{"formula": "monoclinic Co2 Nb2 Ti3", "sg": "C2/m, No. 12", "xc": "DFT-r2SCAN", "Vzz(Nb) [×10²¹ V/m²]": -2.50, "electric field gradient asymmetry η at the niobium nucleus": 0.77, "magnitude of CQ(Nb) [MHz]": 19.4, "highest Nb NQR frequency [MHz]": 3.07, "Vzz(Co) [×10²¹ V/m²]": -4.15, "electric field gradient asymmetry η at the cobalt nucleus": 0.90}
{"formula": "Y2NiAlSi", "sg": "Imm2", "xc": "DFT-r2SCAN", "⟨V_Bader⟩(Y) [Å^3]": 16.3, "⟨V_Bader⟩(Ni) [Å^3]": 22.1, "⟨V_Bader⟩(Al) [Å^3]": 16.9, "⟨V_Bader⟩(Si) [Å^3]": 26.9}
{"formula": "Pd4Au5Ga", "sg": "C2/m", "xc": "DFT-r2SCAN", "lightness (L*)": 82, "a* coordinate in CIELAB color space": 0.00, "b* coordinate in CIELAB colour space": 6, "C* (CIELAB color)": 6}
{"formula": "orthorhombic Ag14 Au1 Sn1", "sg": "Amm2, No. 38", "xc": "DFT-r2SCAN", "⟨V_Bader⟩(Ag) [Å^3]": 17.4, "⟨V_Bader⟩(Au) [Å^3]": 20.5, "⟨V_Bader⟩(Sn) [Å^3]": 19.1}
{"formula": "tetragonal Bi1 Na1 O1 Sr2", "sg": "P4/mmm, No. 123", "xc": "r2SCAN+rVV10 shifted to the HSE06 gap", "long-wavelength limit of the optical refractive index n∞": 2.77, "optical permittivity ε_opt": 7.70, "refractive index at 589 nm": 3.06, "long-wavelength birefringence": 0.233, "Δn at 589 nm": 0.061, "E_onset (direct absorption, α = 1/μm) [eV]": 1.01}
{"formula": "monoclinic Br6 Cs2 In1 La1", "sg": "P21/c, No. 14", "xc": "r2SCAN + spin-orbit coupling", "hole-band spin splitting [meV]": 0.00, "valence-band spin-splitting coefficient α [eV Å]": 0.00, "magnitude of the conduction-band spin splitting [meV]": 0.00, "k-linear conduction-band spin-splitting coefficient [eV Å]": 0.00}
{"formula": "orthorhombic Au2 K2 O1 Rb2", "sg": "Immm, No. 71", "xc": "DFT-r2SCAN", "magnitude of CQ(K) [MHz]": 7.74, "highest K NQR frequency [MHz]": 3.91, "Vzz(O) [×10²¹ V/m²]": -0.38, "electric field gradient asymmetry η at the oxygen nucleus": 0.66, "magnitude of CQ(O) [MHz]": 0.237, "highest O NQR frequency [MHz]": 0.066}
{"formula": "tetragonal Al4 Ru3 Zn1", "sg": "P4/mmm, No. 123", "xc": "DFT-r2SCAN", "ε″ (interband, 0.5 eV)": 59, "ε″ (interband, 0.75 eV)": 44, "ε″ (interband, 1 eV)": 33, "ε″ (interband, 1.25 eV)": 21, "ε″ (interband, 1.5 eV)": 15, "ε″ (interband, 2 eV)": 17}
{"formula": "tetragonal Ru1 Sn1 Y1", "sg": "P4/nmm, No. 129", "xc": "DFT-r2SCAN", "nearest-neighbour Ru–Sn distance [Å]": 2.70, "nearest-neighbour Y–Ru distance [Å]": 2.96}
{"formula": "MgAu12Al6", "sg": "R-3", "xc": "DFT-r2SCAN", "real dielectric function ε1(633 nm)": -14, "dielectric loss factor ε″ at 633 nm wavelength": 19}
{"formula": "ScAlSi", "sg": "Pnma", "xc": "DFT-r2SCAN", "formation energy [eV atom⁻¹]": -0.59}
{"formula": "monoclinic O8 Pt3 Zn2", "sg": "C2/m, No. 12", "xc": "DFT-r2SCAN", "conduction-band effective mass [mₑ]": 1.20}